Simulation summary

double perovskite La₂MgPtO₆ | DFT (r2SCAN) | atomic volume: 12 Å^3/atom
orthorhombic ErPdGa [Pnma, orthorhombic] | DFT (r2SCAN) | E_f: -1.0 eV/atom
tetragonal Hg₃CdS₄ [I-42m, tetragonal], (0 0 1) surface plane | r²SCAN+rVV10 | surface energy γ: 0.3 J/m2
orthorhombic Ca₅Sb₂Te₂ [Cmce, orthorhombic], Te vacancy defect (Vac_Te) | the study of a defect (r²SCAN+rVV10, against HSE06's band edges) | ΔEf of the defect at midgap under optimal growth conditions for its formation: 1.10 eV